r²SCAN+rVV10 gives LiCa2NpSe4 in P2/m a magnetic moment per atom of 0.50 μB/atom.